{"compound": "Rb2LuSbTe4", "space_group": "P2/m, no. 10", "method": "DFT-PBEsol", "lowest optical-branch frequency at the BZ center (negative for an imaginary mode) [1/cm]": 36.87}
{"compound": "BaMgPH", "space_group": "P63mc, no. 186", "system": "-2% isotropic strain within the (0001) plane", "method": "DFT-PBEsol", "lowest optical-branch frequency at the BZ center (negative for an imaginary mode) [1/cm]": 68.48, "mean electronic dielectric constant ε∞": 7.190, "n_avg (long-wavelength limit, mean over directions)": 2.681}
{"compound": "ordered In0.6Al0.4Sb0.4As0.6", "space_group": "R3m, no. 160", "method": "DFT-r2SCAN", "lowest optical-branch frequency at the BZ center (negative for an imaginary mode) [1/cm]": 30.65}
{"compound": "Sc6CoNi3Zn2", "space_group": "I4mm, no. 107", "method": "DFT-PBEsol", "lowest optical-branch frequency at the BZ center (negative for an imaginary mode) [1/cm]": 80.45}
{"compound": "ordered Ga0.25Sc0.25In0.5N", "space_group": "Cm, no. 8", "system": "+1% isotropic strain within the (100) plane", "method": "DFT-r2SCAN", "lowest optical-branch frequency at the BZ center (negative for an imaginary mode) [1/cm]": 71.91}
{"compound": "Ba3SnS4", "space_group": "Pmm2, no. 25", "method": "DFT-r2SCAN", "lowest optical-branch frequency at the BZ center (negative for an imaginary mode) [1/cm]": 32.06}
{"compound": "Ta2WSiC4", "space_group": "P3m1", "system": "+1.6% biaxial strain in the (0001) plane", "method": "DFT-PBEsol", "lowest optical-branch frequency at the BZ center (negative for an imaginary mode) [1/cm]": 54.81}
{"compound": "HfSn2", "space_group": "I4/mcm, no. 140", "method": "DFT-HSE06", "lowest optical-branch frequency at the BZ center (negative for an imaginary mode) [1/cm]": 56.72}
{"compound": "NiAuIn2", "space_group": "R3m, no. 160", "method": "DFT-PBEsol", "lowest optical-branch frequency at the BZ center (negative for an imaginary mode) [1/cm]": 50.14}
{"compound": "La2Pd2GeAs", "space_group": "P-6m2", "system": "at 4 GPa", "method": "DFT-r2SCAN", "lowest optical-branch frequency at the BZ center (negative for an imaginary mode) [1/cm]": 40.39}
{"compound": "HfReS2Te2", "space_group": "P3m1, no. 156", "method": "r2SCAN+rVV10", "lowest optical-branch frequency at the BZ center (negative for an imaginary mode) [1/cm]": 21.19}
{"compound": "Ni3Sn4", "space_group": "C2/m", "system": "at 15 GPa", "method": "DFT-PBEsol", "lowest optical-branch frequency at the BZ center (negative for an imaginary mode) [1/cm]": 109.5}
{"compound": "hexagonal Gd2O3", "space_group": "P-3m1, no. 164", "method": "HISS", "lowest optical-branch frequency at the BZ center (negative for an imaginary mode) [1/cm]": 107.5}
{"compound": "Ga6AlAsSb6", "space_group": "Imm2, no. 44", "method": "PET-OMAD-S (machine-learned potential)", "lowest optical-branch frequency at the BZ center (negative for an imaginary mode) [1/cm]": 36.42}
{"compound": "GeBi2Te4", "space_group": "R3m, no. 160", "method": "r2SCAN+rVV10", "lowest optical-branch frequency at the BZ center (negative for an imaginary mode) [1/cm]": 32.47}
{"compound": "Sc2CoAg", "space_group": "P4/mmm", "method": "PET-OMat-S (machine-learned potential)", "remark": "doubtful: it relaxed to a cell whose proportions differ from the given one's by over 8%", "lowest optical-branch frequency at the BZ center (negative for an imaginary mode) [1/cm]": 95.91}
{"compound": "In3Ga5P2As6", "space_group": "R3m", "method": "DFT-r2SCAN", "lowest optical-branch frequency at the BZ center (negative for an imaginary mode) [1/cm]": 27.34}
{"compound": "Cs2PbCl2At2", "space_group": "I4/mmm, no. 139", "method": "DFT-PBEsol", "lowest optical-branch frequency at the BZ center (negative for an imaginary mode) [1/cm]": 19.37, "mean electronic dielectric constant ε∞": 4.131, "n_avg (long-wavelength limit, mean over directions)": 2.033}
{"compound": "KGaSe2", "space_group": "C2/c, no. 15", "method": "DFT-PBEsol", "lowest optical-branch frequency at the BZ center (negative for an imaginary mode) [1/cm]": 25.06, "mean electronic dielectric constant ε∞": 4.868, "n_avg (long-wavelength limit, mean over directions)": 2.206}
{"compound": "TaMo8", "space_group": "I4/mmm", "system": "+0.75% shear strain between [001] and [100]", "method": "EAM (force field)", "lowest optical-branch frequency at the BZ center (negative for an imaginary mode) [1/cm]": 112.5}
{"compound": "ordered Hf0.5Ti0.5MoN", "space_group": "Pm, no. 6", "method": "DFT-PBEsol", "lowest optical-branch frequency at the BZ center (negative for an imaginary mode) [1/cm]": 140.4, "electron-phonon coupling parameter": 0.471, "300 K electron mean free path [nm]": 4.928}
{"compound": "RhAgCu4", "space_group": "F-43m, no. 216", "method": "DFT-PBEsol", "lowest optical-branch frequency at the BZ center (negative for an imaginary mode) [1/cm]": 66.79, "electron-phonon coupling parameter": 0.238, "300 K electron mean free path [nm]": 13.17}
{"compound": "Mg2CdO3", "space_group": "P-3m1, no. 164", "method": "DFT-PBEsol", "lowest optical-branch frequency at the BZ center (negative for an imaginary mode) [1/cm]": 127.0, "directionally averaged lattice thermal conductivity κL at 300 K [W m⁻¹ K⁻¹]": 9.424, "in-plane (⊥ c) lattice thermal conductivity at 300 K [W m⁻¹ K⁻¹]": 10.54, "mean κ_lat of the monoisotopic crystal at T = 300 K [W m⁻¹ K⁻¹]": 9.697}
{"compound": "bismuthinite (Bi2S3)", "space_group": "Pnma, no. 62", "system": "applied [010]–[100] shear of +1.2%", "method": "rVV10", "lowest optical-branch frequency at the BZ center (negative for an imaginary mode) [1/cm]": 16.66}
{"compound": "HfZn3", "space_group": "Pm-3m", "method": "optB88-vdW", "lowest optical-branch frequency at the BZ center (negative for an imaginary mode) [1/cm]": 109.4}
{"compound": "AuPS2", "space_group": "Pm, no. 6", "system": "+2% isotropic strain within the (100) plane", "method": "rVV10", "lowest optical-branch frequency at the BZ center (negative for an imaginary mode) [1/cm]": 80.73}
{"compound": "FeGeO3", "space_group": "Pmma, no. 51", "system": "lattice fixed to that of CuGeO3", "method": "rVV10", "lowest optical-branch frequency at the BZ center (negative for an imaginary mode) [1/cm]": -40.12}
{"compound": "CuPb2As3", "space_group": "Cc", "system": "+3% biaxial strain in the (010) plane", "method": "DFT-PBEsol", "lowest optical-branch frequency at the BZ center (negative for an imaginary mode) [1/cm]": 35.90}
{"compound": "Rb2PbCd2Se4", "space_group": "C2/m, no. 12", "method": "DFT-r2SCAN", "lowest optical-branch frequency at the BZ center (negative for an imaginary mode) [1/cm]": 31.90}
{"compound": "Ba6NaCd2In3", "space_group": "Immm, no. 71", "system": "+1% isotropic strain within the (010) plane", "method": "DFT-r2SCAN", "lowest optical-branch frequency at the BZ center (negative for an imaginary mode) [1/cm]": 24.30}
{"compound": "La3CoSn", "space_group": "Pm-3m, no. 221", "system": "ε_biax = +1.6% in the (111) plane, all other strains zero", "method": "DFT-r2SCAN", "lowest optical-branch frequency at the BZ center (negative for an imaginary mode) [1/cm]": 58.13}
{"compound": "Ga3AlN3Sb", "space_group": "Cm, no. 8", "method": "DFT-HSE06", "lowest optical-branch frequency at the BZ center (negative for an imaginary mode) [1/cm]": 116.0}